Calculated properties

Task: estimate the HSE06+rVV10 on r2SCAN+rVV10 geometries result for one Hf atom on free-standing 1H-MoS$_2$ single layer with one column of S (upper and lower) substituted by O (adsorption configuration, supercell of 81 atoms excluding the adatom).
Answer: top filled electronic level, measured from the vacuum level on the side where the atom sits -5.72 eV and lowest unoccupied level relative to vacuum on the atom side -4.01 eV

Q: What does LDA give for rock-salt MgO with 1 Ge for Mg and 1 Mg vacancy in 16 formula units (lowest arrangement found, stress-free, space group I4/mmm, pseudocubic axes a ≤ b ≤ c) (remark: not checked against measurements)?
A: The unit-cell dimension a is 4.156 angstrom, the b-axis lattice constant is 4.156 angstrom, the unit-cell edge length c is 4.164 angstrom and the V/f.u. is 17.98 Å3.

Task: estimate the HSE06 at r2SCAN's lattice result for a pair made of substitutional S and substitutional Sb in elemental silicon (Si) (charge +1, C3v symmetry, atom: the defect's S, with 3 Si as neighbours).
Answer: ω$_E$ (stiffest axis, all other atoms clamped, 64-site cell, 1 k-point) 319 1/cm

Task: estimate the LAK on r2SCAN geometries result for an O atom (bonded to 2 In and 1 Ga; 3.05 Å from the defect) at an O vacancy holding two H (charge 0; as two H on metals; the missing O was bonded to 1 In and 2 Ga; nearest metals Ga at 2.0 Å, Ga at 2.1 Å, In at 2.4 Å, In at 2.9 Å and Ga at 3.6 Å) in amorphous indium-gallium oxide (2:1 In:Ga) (remark: such values missed their lab check; a learned potential made the glass).
Answer: ¹⁷O C_Q 4.35 MHz

Q: What does HSE06 (partly with r2SCAN force constants) + T-matrix and Boltzmann transport give for C on In's site in wurtzite InN (space group P63mc) (charge +1, C relaxed off the site, no free-carrier scattering, averaged over directions) (remark: the same calculation in r2SCAN missed its lab check on dopants that give free carriers; the defect's scattering is probably a little low; rough, as it's largely extrapolated to long waves; from a small supercell, whose images affect the defect strongly; rough, as an atom is too loosely held to be harmonic)?
A: The κ$_{ph}$ (T = 300 K, n$_{def}$ = 1 × 10²¹ cm⁻³) is 4.37 W/(m·K).

Q: What does r2SCAN+rVV10 give for the band of the rock of CH3 bonded to N (mixed with the wag of CH2 bonded to two Mo and N; 2 modes per cell) at the reacting site after the step NMe2* → MeN=CH2* + H* (earlier: NMe2 is adsorbed alone) on clean Mo(110) (in-plane cell area of 1.1 nm²) (remark: such values missed their lab check in r2SCAN+rVV10; the product may have lower forms)?
A: The harmonic vibrational frequency (intensity-weighted average) is 1106 1/cm and the ω$_{harm}$ (D in place of H) is 866 1/cm.

Q: What does DD-r2SCAN + one-dimensional multiphonon theory with HSE06 coupling give for Si on Sn's site in rutile SnO2 (space group P42/mnm) (net spin 1 μB at charge +1 and 0 μB at charge 0) (remark: the carrier changes its orbital on the way; other routes probably dominate; such values missed their lab check badly, and real capture can be far faster)?
A: The direct nonradiative multiphonon electron capture cross section at T = 300 K, initial charge state +1 is 1.6e-22 cm².

Task: estimate the HSE06 result for an O atom (bonded to 2 Si at 1.62 to 1.63 Å with an angle of 137°; 3.5 Å from the defect's centre; 3.0 Å into the amorphous SiO2 from the interface) at a Si dangling bond (backed by three Si, a centre of the Pb family) with added NH2 (charge 0; 0.1 Å into the amorphous SiO2 from the interface) in a stack of SiO$_2$-covered Si(001) (model #3) (remark: one small model of the interface).
Answer: ground-state O partial charge from intrinsic atomic orbitals -0.93 e

Q: What does RPBE//rev-vdW-DF2 give for the reaction Co(iPr-amd)2* → Co(CH3CH(CH3)NC(CH2)NCH(CH3)CH3)(iPr-amd)* + H* on Si-terminated CoSi2(111) precovered with 4.0 I per nm² (1.49 nm² cell, iPr-amd: N,N'-diisopropylacetamidinate) (remark: may be bound too weakly, as this method favours another spin; it binds differently on the clean surface)?
A: The ΔΔE_TS (covered − clean, each vs. gas phase) is 1.27 eV.

Q: What does rev-vdW-DF2 give for the band of the bend of CH bonded to two C and Co (mixed with the C-C stretch of CH bonded to two C and Co; the 4th highest in wavenumber of 6 such; 2 modes per cell) at the reacting site after the step CoCp(CO)2 → Co(C5H5)(CO)* + CO* on clean Ru(0001) (in-plane cell area of 1.0 nm²) (remark: such values missed their lab check in r2SCAN+rVV10; the product may have lower forms)?
A: The harmonic vibrational frequency (intensity-weighted average) is 987 1/cm.

Task: estimate the RPBE result for Ta migration along the Σ5 (210)[001] symmetric tilt grain boundary in fcc Cu (remark: the same calculation in r2SCAN missed its lab check; may depend on the cell's width).
Answer: E$_m$ of the substitutional Ta–Cu vacancy pair along [001] 0.89 eV and E$_m$ of the substitutional Ta–Cu vacancy pair along [1$\bar{2}$0] 1.49 eV

Task: estimate the r2SCAN molecular dynamics result for the recoil ejection of O from the surface of amorphous HfO$_2$ with an OH surface density of 6.7 per nm² (outward normal impulse on the oxygen atom, bound to the surface via 3 hafnium neighbors and recessed 3.17 Å from the highest atom, recoil energy 12.65 eV, one trajectory in a 1.19 nm² cell at 0 K) (remark: a learned potential made the glass).
Answer: force on O at 4.44 fs (positive back toward the surface) 4.43 eV/Å, force on O at 9.31 fs (positive back toward the surface) 5.58 eV/Å, force on O at 14.03 fs (positive back toward the surface) 4.80 eV/Å, force on O at 20.72 fs (positive back toward the surface) 2.25 eV/Å, force on O at 28.37 fs (positive back toward the surface) 1.42 eV/Å and force on O at 35.28 fs (positive back toward the surface) 0.90 eV/Å

Q: What does r2SCAN give for Ge$_\text{i}$ diffusion in cubic trimolybdenum silicide (Mo$_3$Si) (space group Pm$\bar{3}$n)?
A: The net Bader charge of the Ge atom in the transition state is -0.89 e, the magnetic moment of Ge at the transition state is 0 μB, the relaxation volume at the saddle point is 24.2 Å3, the shortest Ge-Si interatomic distance at the saddle point is 2.11 angstrom and the shortest Ge-Mo interatomic distance at the saddle point is 2.26 angstrom.

Task: estimate the HSE06+rVV10 on r2SCAN+rVV10 geometries result for Mn adatom on freestanding h-BN monolayer with a B vacancy, biaxially stretched by 4% (remark: not checked against measurements; leaving the opening costs more).
Answer: trans-sheet penetration energy barrier measured from the as-landed position 0.12 eV

Q: What does TASK on r2SCAN geometries give for Nb-doped InGaZnO$_4$ (R3m, 4% of Ga sites, 4.9×10²⁰ cm⁻³) (non-SOC calculation, crystal with distinct Ga and Zn layers, ordered array of charge-neutral dopants, local symmetry C$_s$, undoped lattice constants from r2SCAN) (remark: not checked against measurements)?
A: The band center of the lowest Nb d-derived CB state above the valence-band maximum is 3.76 eV, the bottom of the first Nb d level in the conduction band relative to the valence band top is 3.74 eV, the maximum energy of the lowest Nb d-derived band within the conduction band above E$_{VBM}$ is 3.77 eV, the occupation of the lowest Nb d level in the conduction band is 7 % and the percentage of the lowest Nb d level in the conduction band residing on Nb is 71 %.

Q: What does r2SCAN give for P bound to the Ti vacancy in tetragonal TiAlN$_2$ (space group I4$_1$/amd) (P with 3 NN N, one host atom moved: Al_Al → Al_Ti)?
A: The ħω_min of the three P normal modes (frozen host) is 47 meV, the second-lowest of the three local vibrational mode energies of P (host atoms fixed) is 49 meV and the vibrational quantum hν of P in a rigid host (stiffest of three modes) is 50 meV.

Task: estimate the PBEsol result for orthorhombic Nb$_3$B$_4$ (space group Immm) (remark: not checked against measurements).
Answer: ballistic-limit conductance per cross-sectional area, current crossing the (111) plane 0.743 ×10¹⁵ S/m² and mean ballistic G/A, averaged over all planes 0.731 ×10¹⁵ S/m²

Q: What does RPBE give for a single magnesium adatom at the B-type step edge, with its triangular microfacet, on rhodium (111) (remark: the same calculation in r2SCAN+rVV10 missed its lab check on metal adatoms)?
A: The step-foot adsorption energy, E$_{ads}$ = E(slab+atom) − E(slab) − E(atom) is -2.657 eV.

Task: estimate the r2SCAN result for N-decorated O vacancy near the interface of amorphous HfO$_2$ on amorphous In$_2$O$_3$ (distance from interface 1 into the amorphous HfO$_2$: 2.0 Å) (remark: one site in one model; a metastable level in HSE06; the same calculation in HSE06 missed its lab check).
Answer: E(0/-1) − E$_V$, with E$_V$ of amorphous In$_2$O$_3$ 1.09 eV

Q: What does ωB97M-V/C-PCM//B3LYP-D4 give for Sc-O bond breaking by acid hydrolysis (H$_3$O⁺, aqueous) in the Sc(OH)F(H$_2$O)-OSc(OH)$_2$(H$_2$O) cluster model of Sc$_2$O$_3$ (hydrolysis in 1 M etchant with 3 extra explicit solvent waters) (remark: this method missed its lab check; includes the metal's uptake of water; the metal may hold too few waters; forms with a further bridge, which can be much lower, were left out)?
A: The ΔG of the reactant complex vs. separated reactants (25 °C) is -162.8 kJ mol⁻¹, the transition-state Gibbs energy with respect to the separated reactants (Sc–O scission, 25 °C) is -115.5 kJ mol⁻¹ and the G$_{rel}$ of the product complex (25 °C, reference: infinitely separated reactants) is -128.3 kJ mol⁻¹.

Task: estimate the r2SCAN+rVV10 result for polar Pca2₁ ZrO$_2$ with cation-site fractions of 6.25% La and 6.25% Ta ((001) film with ε$_{xx}$ = ε$_{yy}$ = 0% in the film plane, one Zr$_{28}$La$_2$Ta$_2$O$_{64}$ SQS supercell, all polar units switched together via the tetragonal phase) (remark: this method missed its lab check; real films switch at far lower fields).
Answer: intrinsic coercive field for forward switching, from the steepest slope of the energy path 9.1 MV/cm and backward-switching intrinsic E$_c$, from the steepest gradient of the energy–polarization path 7.1 MV/cm

Q: What does rev-vdW-DF2 give for a Mo(PF$_3$)$_3$ surface species on tetragonal MoSi$_2$(110) with Mo and Si in the outermost layer (remark: a ligand is bound by another atom than usual)?
A: The sum of net atomic Bader charges over the adsorbate is -0.59 e, the adsorption-induced work function change at a coverage of one adsorbate per 1.61 nm² is 0.60 eV and the highest harmonic vibrational frequency of the adsorbate is 806 1/cm.

Task: estimate the HSE06-D3//r2SCAN+rVV10 result for enol-form 1,1,1,5,5,5-hexafluoroacetylacetone on bare GaN(10$\bar{1}$0) (molecular adsorption, coverage 1.01 nm⁻²) (remark: not checked against measurements; at best metastable, as a reacted form is lower in r2SCAN+rVV10).
Answer: adsorption energy (negative if bound) -2.82 eV

Task: estimate the RPBE//rev-vdW-DF2 result for the reaction CC(CF3)O* → CF3CO* + C* on Ir(100) (remark: not checked against measurements).
Answer: ΔE$_{rxn}$ (species adsorbed separately) -0.73 eV

Q: What does r2SCAN give for a Ga atom (bonded to 4 O; 3.00 Å from the defect) at interstitial H (charge -1; as H on metal; nearest metals Ga at 1.6 Å, Ga at 2.3 Å, Ga at 2.4 Å, Ga at 2.8 Å and Ga at 3.0 Å) in amorphous indium-gallium oxide (1:5 In:Ga) (remark: not checked against measurements; a learned potential made the glass; usually not the lowest form at this charge; without the cell's charged background, about 0.2 eV higher per unit of positive charge; with the core hole its sign may differ)?
A: The initial-state Ga 1s core-level binding energy shift relative to the Ga average in the defect-free film is -0.48 eV and the initial-state Ga 1s core-level binding energy shift relative to the same atom in the defect-free structure is -0.04 eV.

Q: What does rev-vdW-DF2 give for RuF5* dissociation into RuF4* and F* on Al-terminated RuAl(100) with 14.9 preadsorbed H atoms per nm² (1.07 nm² surface supercell) (remark: the layer rearranges into a higher form than its reference, and a lower one may exist)?
A: The breaking Ru-F bond distance at the TS is 2.76 angstrom, the modulus of the imaginary harmonic frequency of the transition structure on a rigid slab is 37 1/cm, the net Bader charge of the adsorbate at the transition state is -3.29 e and the ZPE difference between transition state and initial state is -0.05 eV.

Q: What does LC-ωPBE-D3(BJ)/SMD//B3LYP-D4 give for the aqueous cleavage of the Si-H bond of Si-H at a corner of a ten-atom cage cut from silicon and capped with H, as on a (111) face (a cluster model of silicon) by HF2⁻ with NH4⁺ (3 further explicit waters, etchant at 1 mol/L, its parts already together, direct path with no adduct) (remark: this method missed its lab check; the change with temperature is unreliable)?
A: The base-10 logarithm of the per-bond Eyring rate in s⁻¹ at 80 °C and a pre-associated etchant concentration of 1 mol L⁻¹ is -8.7.

Task: estimate the HSE06 on r2SCAN geometries result for a Zn atom (bonded to 4 O; 3.81 Å from the defect) at an O vacancy holding two H (charge 0; as two H on metals; the missing O was bonded to 4 In; nearest metals In at 2.2 Å, In at 2.3 Å, In at 2.4 Å, In at 2.8 Å and Zn at 3.0 Å) in amorphous In-Ga-Zn oxide (In:Ga:Zn = 2:1:3) (remark: such values missed their lab check; a learned potential made the glass).
Answer: ⁶⁷Zn C_Q 28.2 MHz

Task: estimate the HSE06 result for a Ni atom occupying a Ge lattice site in rutile germanium(IV) oxide (space group P4$_2$/mnm) (charge -1, spin 1/2, about D2h symmetry, nucleus: Ge with 6 O at 1.85 to 1.92 Å, 2.84 Å from the atom with the most spin, mean of 2 alike) (remark: the isotropic part lacks core polarization).
Answer: ⁷³Ge A-tensor principal component with the smallest absolute value -0.29 MHz, principal HFCC A(⁷³Ge), intermediate in magnitude -0.37 MHz and germanium-73 hyperfine interaction along the principal axis of strongest coupling -0.72 MHz

Q: What does LAK on r2SCAN geometries give for an O atom (bonded to 1 In and 2 Ga; 2.83 Å from the defect) at an O vacancy (charge 0; the missing O was bonded to 1 In, 1 Ga and 1 Zn; nearest metals Zn at 1.6 Å, Ga at 1.6 Å, In at 2.2 Å, Ga at 3.2 Å and Ga at 3.7 Å) in amorphous 3:2:1 indium-gallium-zinc oxide (remark: such values missed their lab check; a learned potential made the glass)?
A: The ¹⁷O C_Q is 5.22 MHz.

Task: estimate the HSE06 result for O on N's site in Si2N2O (space group Cmc21) (net spin 0 μB at charge +1 and 1 μB at charge 0) (remark: one charge is never the lowest (negative U); from an extrapolated curve; such values missed their lab check).
Answer: energy released on relaxing charge state 0 from the equilibrium geometry of charge state +1 to its own 3.31 eV

Task: estimate the binary-encounter-Bethe (BEB) theory on Hartree-Fock orbitals with an ωB97M-V threshold result for gaseous Ge(OH)(iPr-amd) (name: (N,N'-diisopropylacetamidinato)(hydroxo)germanium) (remark: not checked against measurements).
Answer: peak position of the electron-impact ionization cross section 76 eV